Computed values

Task: estimate the r²SCAN result for α-strontium metasilicate.
Answer: low-frequency dielectric constant 7.2
As measured, it has a static permittivity of 7 (approximate value).